{"compound": "PdRh4Sr2Sb3", "space_group": "P-4m2", "system": "neutral Rh vacancy (site 3 of 3), supercell of 30 atoms", "method": "DFT (r2SCAN)", "mean density of states in a window of roughly ±0.4 eV centred on E_F [states/eV per atom]": 0.626}
{"compound": "Ti4C", "space_group": "R-3m", "system": "(10-11) slab, thickness t = 5.1 Å", "method": "DFT-PBEsol", "work function Φ [eV]": 3.77}
{"compound": "ZnCuBa2O4", "space_group": "P4/mmm", "method": "optPBE-vdW", "mean density of states in a window of roughly ±0.4 eV centred on E_F [states/eV per atom]": 0.096}
{"compound": "AlGa2AsSe3", "space_group": "Cm", "system": "(010) slab, thickness t = 9.7 Å", "method": "HSE12", "remark": "doubtful: the cell's symmetry or starting geometry may have kept it from a lower structure", "ionisation energy [eV]": 6.03}
{"compound": "YSc3Al4N8", "space_group": "Cm", "system": "neutral N vacancy (site 6 of 8), 48-atom cell", "method": "DFT (r2SCAN)", "calculated largest gap near E_F [eV]": 0.815, "calculated highest occupied to lowest unoccupied eigenvalue gap [eV]": 0.000}
{"compound": "Al4Ir2Mn", "system": "(0001) thin film, thickness ≈ 13 Å, indices referred to the ordered cell, Sn substituted for the outermost Al", "method": "DFT-PBEsol", "mean NN distance [Å]": 2.548, "vertical height h between the lowest and highest atoms [Å]": 12.38, "nearest-neighbour separation between a substitutional atom and the host film [Å]": 2.763}
{"compound": "Hf3SSe3Te2", "space_group": "P3m1", "system": "neutral S vacancy, pure-element reservoirs, 36-atom supercell", "method": "HSE06+D3(BJ)", "remark": "doubtful: it includes the strain energy of another functional's geometry", "energy of formation [eV]": 5.29}
{"compound": "FeTl2LiF6", "space_group": "Fm-3m", "system": "neutral interstitial He, supercell of 30 atoms", "method": "r2SCAN+rVV10", "M_tot per cell [μ_B]": 15, "largest single-site spin moment (m_max) [μ_B]": 4.161}
{"compound": "cubic Laves phase Os2Th", "system": "neutral Os vacancy, supercell of 24 atoms", "method": "hybrid DFT (HSE06)", "mean density of states in a window of roughly ±0.4 eV centred on E_F [states/eV per atom]": 0.726}
{"compound": "PdV2Ta3", "space_group": "Cmmm", "method": "optPBE-vdW", "mean density of states in a window of roughly ±0.4 eV centred on E_F [states/eV per atom]": 1.048, "excess enthalpy over a mechanical mixture of Cmmm V5Pd and Cmmm Ta5Pd [meV atom⁻¹]": 2.278}
{"compound": "Ag3Y3Si2Ge", "space_group": "P-62m", "system": "(10-10) slab, thickness t = 18.1 Å", "method": "MS-PBEl", "mean density of states in a window of roughly ±0.2 eV centred on E_F [states/eV per atom]": 0.230}
{"compound": "Rh2MnZr", "space_group": "P4/mmm", "system": "neutral Rh vacancy, supercell of 32 atoms", "method": "DFT (r2SCAN)", "remark": "not the ground state; doubtful: the result may have an error that comes from the set-up or the analysis", "largest single-site spin moment (m_max) [μ_B]": 4.163}
{"compound": "Al4Pd2LaSi", "space_group": "P4/nmm", "system": "Li replacing Pd (5-fold site), substituted fraction x = 1/8", "method": "DFT (r2SCAN)", "mean density of states in a window of roughly ±0.4 eV centred on E_F [states/eV per atom]": 0.331}
{"compound": "Au4Y3Si4", "space_group": "Immm", "method": "DFT-PBEsol", "bulk modulus B_0 [GPa]": 121}
{"compound": "NiCoHfSi3", "space_group": "R3m", "system": "Pt replacing Ni, substituted fraction x = 1/4", "method": "DFT-PBEsol", "ΔE_sub [eV]": -0.57}
{"compound": "Sn2RhLa", "space_group": "Cmcm", "system": "(100) slab, thickness t = 9.0 Å", "method": "HSE12s", "work function Φ [eV]": 3.79}